Calculated properties

bare W(110) slab, reaction Si(nPr)(OMe)3 → Si(nPr)(OMe)2* + OMe* (Si(nPr)(OMe)3 = trimethoxy(propyl)silane), at a gas pressure of 10 Pa, in a 1.13 nm² simulation cell
functional: transition-state theory on rev-vdW-DF2//r2SCAN+rVV10
remark: this method missed its lab check on sticking probabilities
log10 of the rate constant of the reverse reaction in s⁻¹ at 250 °C: 5.1
log10 of the reaction probability per surface collision at 250 °C: 0.0